With HSEsol, we obtain for a neutral V_Ti center (site 1 of 4) in Ti₅Mo₃C₂N₂ in C2, No. 5 (36-atom simulation cell) a N(E) within ~0.4 eV of EF of 0.360 states/eV per atom. Calculations on TiMnGaC in P6₃mc, No. 186 with MACE-MPA-0 (machine-learned potential) yield a G_Hill of 82.62 GPa, an isotropic Young's modulus in the Voigt–Reuss–Hill (VRH) scheme of 200.7 GPa, a C11 of 251.4 GPa, a C12 of 71.47 GPa, a C13 of 62.13 GPa and a C33 of 177.7 GPa. Calculations on LaReIn₅ in P4/mmm, No. 123 with GGA-PBEsol yield a N(E) within ~0.4 eV of EF of 0.606 states/eV per atom. Calculations on the (010) facet of Ru₃Pt₂Ag in Cm, No. 8 (5.4 Å thick layer) with PET-OMat-S (machine-learned potential) yield a specific surface energy of 2.01 J/m2. Calculations on a neutral V_Cl center (site 1 of 3) in TaCl₄ in C2/m, No. 12 (40-atom simulation cell) with GGA-PBEsol yield a total spin magnetic moment of the cell of 1 μ_B and a maximum local spin moment of 0.464 μ_B. With HSE06, we obtain for KAg₂SbSe₄ in I4̄2m, No. 121 a volume of 29.8 Å^3/atom. With HSE12s, we obtain for Mg₆IrZn in I4/mmm, No. 139 a C33 of 60.22 GPa, a C44 of 62.39 GPa and a Poisson's ratio (Hill) of 0.264. Calculations on a neutral V_O center (site 1 of 4) in Ba₂Ta₅O₉ in P4/mmm, No. 123 (32-atom simulation cell, with respect to the elemental phases) with MACE-MPA-0 (machine-learned potential) yield a defect formation energy of 6.62 eV. With LDA, we obtain for a Hg_Zn center (site 1 of 2) in CdZn₂S₃ in R3m, No. 160 (1/8 substitution) (remark: doubtful: it includes the strain energy of another functional's geometry) a substitution energy E_sub of 1.34 eV. Calculations on ScAl₃As₄S₁₆ in I4̄, No. 82 with M05 yield a calculated band-gap energy of 3.51 eV. Calculations on Ta₂Co₁₂AlGa in I4/mmm, No. 139 with AM05 (remark: doubtful: it includes the strain energy of another functional's geometry) yield a TaCo₆Ga–TaCo₆Al mixing energy (P4/mmm endmembers as reference) of 0.397 meV/atom. Calculations on a P_Se center in YTlSSe in P6₃mc, No. 186 (1/8 substitution) with GGA-PBEsol yield a substitution energy E_sub of 2.33 eV.